When H-covered Ru(10-10) at a coverage of 6.5 H atoms/nm², starting from the clean surface (periodic surface cell, 0.92 nm² in area) is calculated with r²SCAN+rVV10 (remark: from a provisional projection; its electronic state is in doubt; r2SCAN+rVV10's magnetism here may be an artefact), the mean H-Ru ICOHP for added H bonded to 2 Ru is -2.13 eV and the ICOBI-derived mean bond order of H–Ru bonds formed by added H having 2 Ru in the first coordination shell is 0.33.